Computed values

interstitial H in amorphous InGaZnO4 of low density (5.24 g/cm³), 168-atom sample no. 5 / HSE06 (relaxed in HSE06) (remark: a learned potential made the glass; the activation energy is too high, to judge by measurements) / effective long-range hopping barrier with the deepest site as energy zero, charge +1 1.28 eV